Calculated properties

Formula, System, Method, Energy barrier for migration within the (0 0 1) plane [eV]
4H-SiC, "silicon-vacancy-assisted migration of silicon-site bismuth, charge state +1, unpaired electrons: 2", HSE06, 6.98